Computed values

the reaction Mo(N(CH3)2)3* → Mo(N(CH3)2)2* + N(CH3)2* on Mo/Si-terminated tetragonal MoSi2(110) / r2SCAN+rVV10//rev-vdW-DF2 (remark: this method puts whole depositions too far uphill) / reaction energy E_rxn, non-interacting separate adsorbates 0.21 eV
rutile SnO₂, gold incorporated on the tin sublattice, charge -1, spin 1, about D2h symmetry, nucleus: O with 2 Sn at 2.02 Å and 1 Au at 2.16 Å, 2.16 Å from the atom with the most spin, mean of 4 alike / HSE06 hybrid DFT (remark: the ground state is unsure) / local p-channel spin population (PAW-sphere projection) 0.128 electrons
gaseous Tl(acac), from the crystal with space group Iba2, 4 formula units per primitive cell / rev-vdW-DF2 / μ 0.19 D / lowest harmonic vibrational frequency 68 1/cm / mean bond length ⟨d(Tl–O)⟩ 2.378 Å
a-InGaZnO (In:Ga:Zn = 5:1:6), O atom (bonded to 1 In and 2 Zn; 2.73 Å from the defect) at interstitial H (charge -1; as a hydroxyl; nearest metals Zn at 2.5 Å, Zn at 2.6 Å, Ga at 2.7 Å, In at 2.7 Å and In at 2.8 Å) / r2SCAN meta-GGA (remark: not checked against measurements; a learned potential made the glass; it may ionize in a larger cell; metals trap two of the electrons, and in HSE06 such forms are almost never as stable as charge +1; includes a lasting rearrangement of the glass; without the cell's charged background, about 0.2 eV higher per unit of positive charge; with the core hole its sign may differ) / initial-state O 1s core-level binding energy shift relative to the O average in the defect-free film -0.21 eV / initial-state O 1s core-level binding energy shift relative to the same atom in the defect-free structure -0.08 eV
α-cristobalite SiO2(101) with 4.9 single silanols per nm², band of the bend of OH bonded to Hf (mixed with the bend of OH bonded to Hf and Si; one mode per cell) at the reacting site after the step Hf-O-H* + Hf(NMe2)4 → Hf-O-Hf(NMe2)3* + HNMe2 (earlier: HfCl4 binds at O-H and loses Cl as HCl, then H2O replaces the grafted group's Cl with OH, releasing HCl (three times)), 1.6 nm² cell / r2SCAN+rVV10 (remark: the product may have lower forms; less sure, as it couples to atoms that were held) / weight of the assigned motion in the band 54 %
Ni₂Si (space group Pnma), randomly distributed substitutional Ni on Si sites, 19% Si-site defects, equivalent to 6.2 in every 100 lattice sites, spins initialized ferromagnetically / DFT (PBEsol) / closest Si···Si contact 2.79 Å / minimum Si–Ni nearest-neighbor distance 2.24 Å / closest Ni···Ni contact 2.33 Å
reaction Ni(CH2CHCH2)(Cp)* → Ni(CH2CHCH)(Cp)* + H* on Ni/Si-terminated NiSi(111) precovered with 4.3 I per nm², simulation cell of 1.16 nm² in the surface plane / harmonic transition-state theory on optB88-vdW//rev-vdW-DF2 (remark: the same calculation in rev-vdW-DF2 missed its lab check on clean surfaces' barriers; the layer rearranges into a higher form than its reference, and a lower one may exist; any barrier to entering the layer is left out; may be too fast, as any rise to the separated fragments isn't counted) / log10 γ (reaction probability per gas-phase collision with the surface, no blocking by the layer, 300 °C) -4.6
Dy2O3 (space group Ia-3), interstitial Ag / G0W0@r2SCAN + r2SCAN relaxation energies (remark: a lower state may be missing; the guest may have taken a host atom's site; less sure for a partly filled d or f shell; the carriers may be the host's own; the host's gap may be too narrow; not converged with the cell's size; not checked against measurements) / (+1/-1) CTL above the VBM 4.49 eV
the reaction N2H4* → NH2NH* + H* on Mo(110) precovered with 7.1 CO per nm², 1.12 nm² cell / harmonic transition-state theory on optB88-vdW//rev-vdW-DF2 (remark: the same calculation in rev-vdW-DF2 missed its lab check on clean surfaces' barriers; any barrier to entering the layer is left out) / log10 γ (reaction probability per gas-phase collision with the surface, no blocking by the layer, 300 °C) 0.0
a 3-atom Zn cluster on bare InP(110), lowest flat-lying form / r2SCAN+rVV10 (remark: may include a change of the surface itself) / minimum Zn-Zn interatomic distance in the cluster 2.47 Å / nearest-neighbour distance to surface P 2.32 Å / net atomic charge summed over the cluster, Bader method 0.82 e / ms of the cluster (Hirshfeld, net) 0.0 μ_B / adhesion energy of the cluster to the support, without cluster relaxation energy (positive = attractive) 3.52 eV
theta-Al₂O₃, pair made of nitrogen incorporated on the oxygen sublattice and nitrogen incorporated on the oxygen sublattice, lowest-energy configuration for each charge state / HSE06 hybrid DFT (remark: not checked against measurements) / lowest eigenvalue of the elastic dipole tensor in charge state +2, with the Fermi level at the VBM (positive for lattice expansion) -1.1 eV / intermediate principal value of the force dipole tensor (elastic dipole, positive for dilation of the crystal) in the +2 charge state, EF at the valence band top 13.0 eV / highest elastic dipole principal value for the defect with charge +2, Fermi level at the top of the valence band (expansion positive) 18.1 eV
the reaction Al(CH3)Cl2* → AlCl2* + CH3* on Al/Cu-terminated θ-CuAl2(101) / harmonic transition-state theory on RPBE//rev-vdW-DF2 / log₁₀ of the forward rate constant kf (s⁻¹) at 200 °C 6.7 / log₁₀ of the forward rate constant kf (s⁻¹) at 300 °C 7.6 / log₁₀ of the forward rate constant kf (s⁻¹) at 400 °C 8.3 / 300 °C reverse rate constant per site at unit coverages, log10(k/s⁻¹) 8.4 / log10 γ at 300 °C, γ = reaction probability per gas-surface collision -4.8
gas-phase silylation NbH3Cp2 + SiH4 → NbH2(SiH3)Cp2 + H2 / PW6B95-D3(BJ)//ωB97X-D3(BJ) (remark: not checked against measurements) / 298 K reaction enthalpy -41.6 kJ/mol
Zn₂SiO₄ in the amorphous state, reaction Si-O + H2 → Si-H + H-O of one molecule with one Si-O bond, lowest value found among bonds of this type / r2SCAN on r2SCAN+rVV10 geometries (remark: barely checked against measurements; a learned potential made the glass; probably about 0.2 eV too low, to judge by coupled cluster on molecules; the search is unsure in glasses with a metal; reducing the cations instead may be far more favourable; a higher saddle may lie on the way) / TS energy (relative to the isolated molecule and bare glass) 1.31 eV
Al₂Au (space group Fm3̄m), He bound to the Al vacancy, He adjacent to 7 Al and 6 Au / r2SCAN meta-GGA / Bader charge on He -0.10 e / helium atomic volume V from Bader partitioning 6.0 Å3
gaseous SiOF2, name: difluorooxosilicon / G0W0@ωB97X-D3(BJ)//ωB97X-D3(BJ) (remark: not checked against measurements) / ionization energy of occupied level 8, counted from the highest, degenerate levels grouped 20.9 eV / ionization energy of occupied level 9, counted from the highest, degenerate levels grouped 29.7 eV / ionization energy of occupied level 10, counted from the highest, degenerate levels grouped 39.3 eV